According to HISS, the (010) surface of Sr2SbSnP in P21/m (4.4 Å film) has a computed minimum direct band gap of 1.215 eV. According to MS1, a neutral Al vacancy defect (site 1 of 5) in rhombohedral aluminium nitride in R3m (N-rich environment, 70 atoms per supercell) (remark: doubtful: it includes the strain energy of another functional's geometry) has a defect formation enthalpy ΔHf of 5.70 eV. At the r2SCAN level, the neutral H interstitial in triclinic SnCdSe2 in P-1 (simulation box of 24 atoms) shows a maximum host-atom displacement Δr_max of 0.342 angstrom. At the HSE12s level, a (010) slab of monoclinic TaSrF7 in P21/m (10.8 Å thick film) shows an ionization potential of 11.40 eV. According to HSE06, In substituting for Sb in Pt5SnSb in P4/mmm (1 in 4) (remark: doubtful: it includes the strain energy of another functional's geometry) has a substitution energy E_sub of -0.24 eV. At the HSE06+D3(BJ) level, monoclinic Pt2TaSe4STe in Cm (remark: doubtful: it includes the strain energy of another functional's geometry) shows an enthalpy of formation of -0.49 eV/atom. According to r2SCAN, a Ru substitutional on Co (next to 9 Co, 1 Fe and 2 Ni) in triclinic Ni2Co7Fe in P-1 (substituted fraction x = 1/21) has a substitution energy E_sub of 0.54 eV. At the HISS level, BaCuSnSb in Cmcm shows a density of states within about 0.2 eV of the Fermi energy of 0.293 states/eV per atom. At the PBEsol level, a Cu substitutional on Pd (12-fold site) in tetragonal HgPd5As in P4/mmm (substituted fraction x = 1/20) shows a substitution energy E_sub of 0.30 eV. According to PBEsol, a (110) slab of tetragonal Bi2SnMg in I-42d (7.1 Å thick film) has a surface energy σ of 0.38 J/m2. At the PBEsol+SOC level, a (101) slab of tetragonal triuranium silicide (4.8 Å thick film) shows a work function Φ of 3.75 eV. At the rMS-RPBEl level, tetragonal RhLaPF in P4/nmm shows a density of states within about 0.2 eV of the Fermi energy of 0.323 states/eV per atom.